Simulation summary

We ran GGA-PBE on Ba₂Ir₂I [R3̄m, No. 166] and found that its magnetization M is 0.08 μB per atom.

When NaSnI₃ [Imm2, No. 44] is calculated with r2SCAN with spin-orbit coupling, the spin splitting at the top of the valence band with the r2SCAN meta-GGA is 18 meV, the r2SCAN spin splitting at the conduction band minimum is 0.000 meV, the CBM Rashba splitting parameter calculated with r²SCAN is 0.03 eV Å and the valley splitting at the valence band maximum (r2SCAN) is 18 meV.

We ran r2SCAN+U on Li₄Co₃Ti₂O₉ [C2/m, No. 12] and found that its calculated density is 4.57 g/cm³ and its energy above the lowest-energy combination of other phases is 25 meV/atom.

We ran r²SCAN on BaTiO₃ [I4̄3m, No. 217] and found that its high-frequency relative permittivity is 5.39, its frequency of the lowest-lying optic mode at the zone centre is 104 cm⁻¹, its highest Γ-point phonon frequency including LO–TO splitting is 748 cm⁻¹ and its mean polar phonon frequency is 200 cm⁻¹. In the lab, BaTiO3 (P4mm) shows an electronic permittivity of 5.76 (approximate, square of visible refractive index 2.4).

When NiAs-type IrSb is calculated with r2SCAN+rVV10, the heat of formation is -0.22 eV atom⁻¹.

We ran r2SCAN+rVV10 on HgZn₃Se₄ [Pmm2, No. 25] and found that its average effective mass of the heavier carrier is 0.57 m₀.

We ran r2SCAN, for the best-conducting or the mean polarisation on Zn8BN [P3m1] and found that its lowest plasmon energy for the most conductive or the average polarisation is 1.55 eV.

We ran DD-r2SCANH with spin-orbit coupling on NaScMo₂O₈ [P3̄m1, No. 164] and found that its Eg^dir − Eg (DD-r2SCANH) is 0.00 eV.

We ran GGA-PBE on PdAlSi [F4̄3m, No. 216] and found that its magnetization M is 0.00 μB per atom.

We ran HSE06 on Sr2BeSb2 [Ibam] and found that its calculated minimum direct band gap is 1.20 eV.

We ran linear response in PBEsol on Li₈Sb₃ [Immm, No. 71] and found that its electron-phonon coupling constant λ is 0.32.

We ran GGA-PBE on YAu₂Si₂ [I4/mmm, No. 139] and found that its calculated density is 9.58 g/cm³, its energy above the lowest-energy combination of other phases is -15 meV/atom, its cohesive energy per atom is 4.45 eV atom⁻¹ and its DOS at EF is 0.25 per eV per atom.

We ran r²SCAN on NaLiMnSe₂ [P3m1, No. 156] and found that its calculated density is 3.71 g/cm³, its energy above the lowest-energy combination of other phases is -16 meV/atom and its cohesive energy per atom is 3.42 eV atom⁻¹.

We ran r2SCAN+rVV10 on Nb₆NiPd [Pm3̄, No. 200] and found that its width of the spectral range with hyperbolic behavior is 0.00 eV, its metric chroma (C*) is 1, its CIE 1976 lightness (L*) is 86, its a* (+ red, − green) is 1, its colour coordinate b* is -1 and its minimum plasma energy over polarizations is 3.11 eV.

We ran derived from a calculation of effective masses (r2SCAN on HSE06+D3's structure, without spin-orbit coupling) on AlGeSe [P2/m, No. 10] and found that its r2SCAN hole effective mass averaged in the layer plane is 0.19 m₀.

We ran r2SCAN+rVV10 on TlGaS₃ [Cmc2₁, No. 36] and found that its electron density-of-states effective mass is 0.20 m₀, its electron effective mass in the lightest direction is 0.20 m₀, its heaviest principal electron mass is 0.25 m₀, its vertical energy gap from the conduction band edge to the next band up is 1.20 eV, its valence-band DOS effective mass is 3.74 m₀ and its hole effective mass in the lightest direction is 0.77 m₀.

We ran r2SCAN+rVV10 on LaOI [P4/nmm] and found that its calculated density is 5.94 g/cm³, its energy above the lowest-energy combination of other phases is -183 meV/atom and its cohesive energy per atom is 5.95 eV atom⁻¹.

We ran r²SCAN on NaSbN₂ [R3̄m, No. 166] and found that its maximum zone-center phonon frequency without the nonanalytic correction is 587 cm⁻¹, its Raman shift of the most intense peak is 587 cm⁻¹, its differential Raman cross-section per unit volume of the most intense peak above 50 cm⁻¹ is 792.2 10⁻⁹ per cm and steradian, its differential Raman cross-section per unit volume summed over all non-LO lines above 50 cm⁻¹ is 808.3 10⁻⁹ per cm and steradian and its Raman peak area ratio A_strongest/A_total for non-LO modes above 50 cm⁻¹ is 98 %.

When Sn₂NbS₂ [R3m, No. 160] (wavelength: 633, thickness: 10) is calculated with r2SCAN, from the optical spectrum, the plasma frequency of the Drude term is 5.70 eV.

We ran r2SCAN+rVV10 on LaSnI₅ [Cmcm, No. 63] and found that its electron density-of-states effective mass is 0.74 m₀, its electron effective mass in the lightest direction is 0.19 m₀, its vertical energy gap from the conduction band edge to the next band up is 0.55 eV, its valence-band DOS effective mass is 0.79 m₀, its hole effective mass in the lightest direction is 0.30 m₀ and its hole effective mass in the heaviest direction is 7.82 m₀.

When SrCdNbN₃ [Cc, No. 9] is calculated with HSE06, the calculated minimum direct band gap is 3.38 eV.

When Li₂Al₅F [I4̄m2, No. 119] is calculated with r²SCAN, the heat of formation is -0.76 eV atom⁻¹.

We ran rev-vdW-DF2 on alpha-GeSe [Pnma, No. 62] and found that its heat of formation is -0.25 eV atom⁻¹. Experiment gives GeSe (Pnma) a formation enthalpy of -50.3 kJ/mol (298.15 K, fluorine combustion calorimetry).

When Pb₂TeI₂ [P3̄m1, No. 164] is calculated with vdW-DF3-opt2, the calculated density is 6.76 g/cm³ and the energy above the lowest-energy combination of other phases is 10 meV/atom.